DFT results

According to r2SCAN on HSE06 geometries, substitutional Pt on the Si site in beta-Si3N4 (charge -3, spin 1/2, about C1 symmetry, nucleus: N with 2 Si at 1.64 to 1.67 Å and 1 Pt at 2.00 Å, 2.0 Å from the atom with the most spin) (remark: in a test radical the isotropic part was over 25% off the all-electron value) has an isotropic part of the nitrogen-14 hyperfine tensor of 3.59 MHz and a dipolar hyperfine coupling T of ¹⁴N (A∥ = A_iso + 2T) of 1.79 MHz. According to r2SCAN+rVV10, a capacitor at V = 0 (film: wurtzite ZnO (0001), both electrodes: TaN (111) with Ta termination) (monodomain film 8 cation layers thick, rock-salt-type TaN strained into registry with it) (remark: not checked against measurements) has a lower principal value of the electrode's lattice-mismatch strain when fitted to the film (positive if stretched) of 4.0 % and a maximum in-plane principal strain applied to the electrode to match the film (positive for tension) of 4.0 %. At the transition-state theory on ωB97M-V//r2SCAN+rVV10 level, the reaction Mo(CO)6 → Mo(CO)5* + CO at a full inhibitor layer of bis(dimethylamino)dimethylsilane (bound by SiMe2(NMe2)2 + H* → SiC4H12N* + C2H7N; 1.8 per nm²), less one molecule per cell, on amorphous Al2O3 with 7.2 OH per nm² (1.11 nm² cell, gas at 10 Pa) (remark: not checked against measurements; an unconfirmed saddle; one patch of a glass that a learned potential made; the slab has a lower form; with estimated vibrations) shows an Arrhenius activation energy for reaction from the adsorbed state (250 °C) of 1.14 eV, a lg(k/s⁻¹) for the reaction starting from the adsorbed state, 250 °C of 1.1, a log10 of the rate constant of the reverse reaction in s⁻¹ at 250 °C of 4.7 and a log10 of the reaction probability per surface collision at 250 °C of -8.3. According to rev-vdW-DF2 on r2SCAN+rVV10 geometries, one S atom on freestanding O-doped porous graphene (one C₆ ring removed, O substituting for the 6 rim atoms) (remark: r2SCAN+rVV10 missed the one such barrier measured; partly strain, at r2SCAN+rVV10's lattice constant) has a ΔE from the free atom to the saddle point for through-sheet diffusion of -0.01 eV. According to PBE0-D3(BJ)/SMD//B3LYP-D4, the oxidative attack of Cl2 on the Ga–As bond of the Ga(OH)2(H2O)–AsH2 cluster model of GaAs in water (3 further explicit waters, etchant at 1 mol/L) (remark: this method missed its lab check; includes the metal's uptake of water; the metal may hold too few waters) has a complexation free energy at 25 °C (reactant complex minus separated reactants) of -2.6 kJ mol⁻¹ and a Gibbs free energy change from the separated reactants to the product complex at 25 °C of -294.2 kJ mol⁻¹. According to collision theory for hard spheres 5 Å across, the gas-phase oxidative addition Rh(C2H4)(acac) + SiH4 → RhH(C2H4)(SiH3)(acac) (acac: acetylacetonate) (remark: not checked against measurements; no saddle was found, and the real rate may be far lower; one step's saddle wasn't found in DFT; may be far slower at low pressure) has an upper bound on log10(k∞/cm³ molecule⁻¹ s⁻¹) at 100 °C of -9.4, an upper bound on log10(k∞/cm³ molecule⁻¹ s⁻¹) at 200 °C of -9.3, an upper bound on log10(k∞/cm³ molecule⁻¹ s⁻¹) at 300 °C of -9.3 and an upper bound on log10(k∞/cm³ molecule⁻¹ s⁻¹) at 400 °C of -9.3. At the r2SCAN+rVV10 level, Mg substituting for Al paired with O substituting for N at the 180° domain wall on (21-30) in wurtzite AlN (IDB* structure, kink-kink separation 2.5 cells, kink-mediated wall motion using the existing kinks, charge q = 0, defect at (0.333, 0.667, 0) + (-0.333, 0.333, 0) in nonpolar-parent fractional coordinates, areal density 1/(82 Å²) on the wall) shows a shortest O bond length in the preferred domain of 1.88 angstrom and a net Bader charge of O in the lower-energy domain of -1.79 e. At the r2SCAN meta-GGA level, Si substituting for Al at the Σ5 (210)[001] symmetric tilt grain boundary in CsCl-type RuAl (0.84 solute atoms per nm²) shows a shortest Si–Ru interatomic distance of 2.36 angstrom, a shortest Si–Al interatomic distance of 2.65 angstrom and a Δδn (normal expansion, relative to clean GB) of -0.01 angstrom. According to HSE06//r2SCAN+rVV10, the reaction HF(g) → HF(surface, split or whole) on HF/m-ZrO2(-111) at a coverage of 0.8 HF per nm², starting from the clean surface (surface unit cell of 1.33 nm²) (remark: not checked against measurements) has a mean energy change of the reaction on going from zero to this coverage of -1.78 eV. At the PBE0-D3(BJ)/SMD//B3LYP-D4 with no outer waters and a literature proton hydration energy level, the reaction [Pd(C6H5N3)(H2O)3]²⁺ ⇌ [Pd(C6H4N3)(H2O)3]⁺ + H⁺ in aqueous solution (ligand, in any protonation state: benzotriazole) (remark: the same calculation in ωB97M-V/SMD missed its lab check; the method's mean absolute error on like measurements is 4.1 log units) shows a −log Ka at 25 °C of 0.7. According to r2SCAN+rVV10 with PBEsol's Born charges and ε∞, Ba-alloyed SrTiO3 perovskite with 1 Ba on the Sr sublattice per 4 formula units ((001) film clamped to the lattice of SrMoO3, space group Pmm2, pseudocubic axes a ≤ b, single domain at 0 K and fixed strain) (remark: this method missed its lab check; for one orientation of the dopants; the cell is polar, so this may be a frozen ferroelectric's response; omits the quantum motion that keeps real SrTiO3 non-polar) has a lowest principal value of the static dielectric constant κ of 53.8, a median eigenvalue of the static permittivity tensor εs of 104 and a largest principal static dielectric constant of 238. According to RPBE//rev-vdW-DF2, the reaction BH* → B* + H* on Ni(111) (remark: not checked against measurements) has a reaction energy with each species adsorbed separately of 0.51 eV. At the r2SCAN with semicore states level, a Zn atom (bonded to 5 O at 2.01 to 2.33 Å) in amorphous In-Zn oxide (In:Zn = 1:5) (defect-free, quenched sample 2) (remark: such values missed their lab check; a learned potential made the glass) shows a QCC C_Q for Zn-67 of -12.4 MHz. According to rev-vdW-DF2, the 1:3 reaction of gaseous MoO2Cl2 and SiH4 yielding one formula unit of solid MoSi2 plus SiCl2(g), 4 H2(g) and 2 H2O(g) (remark: this method missed its lab check, putting depositions too far uphill) has a ΔE_rxn (electronic) of -1.50 eV, a thermodynamic driving force as ΔG of reaction at 200 °C, each gas at 1 bar of -2.95 eV, a thermodynamic driving force as ΔG of reaction at 300 °C, each gas at 1 bar of -3.29 eV and a thermodynamic driving force as ΔG of reaction at 400 °C, each gas at 1 bar of -3.63 eV. According to RPBE//rev-vdW-DF2, the reaction Si(CH3)3(N(CH3)2)* → Si(CH3)2(N(CH3)2)* + CH3* on Mo(110) has a transition-state energy referenced to the vapor-phase reactant of 1.30 eV. According to ωB97M-V/SMD//B3LYP-D4, the aqueous cleavage of the Si-O bond of Si(OH)2-O in the ring Si(OH)2O(SiH2O) (a cluster model of strained SiO2) by water (helped by H3PO4) (3 additional explicit water molecules, 1 M etchant, associative mechanism) (remark: this method missed its lab check; the change with temperature is unreliable) has a Gibbs energy of activation at 80 °C taken as the largest increase from the reactants or any preceding minimum of 44.0 kJ mol⁻¹, a log10 of the pseudo-first-order Eyring rate constant per bond in s⁻¹ at 80 °C and 1 mol/L etchant of 6.4, a Gibbs energy of activation at 160 °C taken as the largest increase from the reactants or any preceding minimum of 60.6 kJ mol⁻¹ and a log10 of the pseudo-first-order Eyring rate constant per bond in s⁻¹ at 160 °C and 1 mol/L etchant of 5.6. According to HSE06 hybrid DFT, gadolinium-doped wurtzite Al0.67Sc0.33N (16.7% of cation sites) (0 GPa, Al24Sc16Gd8N48 quasirandom supercell, single configuration) has a static dielectric constant perpendicular to c at fixed strain of 10.58 and an ε∥(0) for E ∥ c at fixed strain of 15.20. At the RPBE + Boltzmann transport level, C15 MgCu2 (remark: the same calculation in r2SCAN missed its lab check) shows a λ_mfp at 295 K, from ρλ/ρe-ph of 18.7 nm and a current-weighted electron mean free path at 295 K of 20.3 nm. At the PBE0-D3(BJ) level, gaseous MgCl(NH2) shows a dipole moment μ of 2.17 D, a highest occupied molecular orbital eigenvalue, ε_HOMO of -6.71 eV, a theoretical HOMO–LUMO gap of 5.36 eV, a zero-point vibrational correction of 66.0 kJ mol⁻¹, a standard entropy S° at 298 K of 289 J/(mol K) and a harmonic wavenumber of the strongest infrared band of 760 cm^-1. According to a collision-limit estimate on PBE0-D3(BJ), the gas-phase reaction GaF3(PMe3) → GaF3 + PMe3 (remark: not checked against measurements) has an upper bound on log10(k∞/s⁻¹) at 200 °C of -0.7, an upper bound on log10(k∞/s⁻¹) at 300 °C of 2.5 and an upper bound on log10(k∞/s⁻¹) at 400 °C of 4.8. At the r2SCAN + transition-state theory with r2SCAN vibrations level, Al3Ni [Pnma] (0.2 at% Al above stoichiometry) (remark: this method missed its lab check on diffusion in compounds; leaves out a mechanism that could be faster; a lower path may exist) shows an activation energy for net-transport (not tracer) diffusion of Al along the a axis at 300 °C of 2.46 eV, a log10 D_Al (cm²/s) at 100 °C, ∥ a, net transport, not tracer of -33.4, a log10 D_Al (cm²/s) at 300 °C, ∥ a, net transport, not tracer of -21.8, a log10 D_Al (cm²/s) at 400 °C, ∥ a, net transport, not tracer of -18.6, a pre-exponential term D0 of Al diffusion along [100] (net transport, not tracer) of 0.7 cm²/s and an activation volume ΔV* of the net-transport diffusion coefficient of Al along a (not the tracer coefficient) of 0.58 atomic volumes. According to B2GP-PLYP-D3(BJ)//ωB97X-D3(BJ), the gas-phase fragmentation of CF3CH=CF2 into CF3CCF2 and atomic hydrogen (parent molecule: 1,1,3,3,3-pentafluoropropene) (remark: not checked against measurements) has a dissociation energy at 0 K of 5.02 eV. According to PBE0-D3(BJ), the gas-phase reaction Lu(OtBu)3 → Lu(OtBu)2 + OtBu has a r(Lu-O), leaving ligand, reactant geometry of 1.989 angstrom, a total Wiberg-Mayer bond order to the leaving ligand of 0.92, a compliance-based force constant of the bond that breaks of 322 N/m, a q_Bader(leaving ligand) in the reactant of -0.74 e and an electronic dissociation energy with fragments kept at their geometries in the reactant of 448 kJ mol⁻¹. At the B3LYP-D4/C-PCM level, NH2OH-induced Si-O bond rupture in the Si(OH)F2-OSiH3 cluster model of SiO2 in aqueous media with the reagent's O as the donor atom (3 additional explicit water molecules, 1 M etchant, associative mechanism) (remark: this method missed its lab check) shows a Gibbs energy change at 25 °C on going from the structure at the foot of the ωB97M-V barrier to the one at its top of 69.5 kJ mol⁻¹.